DFT results

RPBE//rev-vdW-DF2 run on ZrHCl3* + H* ⟶ ZrCl3* + H2* on the Al-terminated (110) slab of ZrAl3 in the D0₂₃ structure (remark: a stray imaginary mode, so a lower structure may lie near; no saddle was found on the path) finished: ΔE_max of the proposed path vs. separately adsorbed reactants = 0.86 eV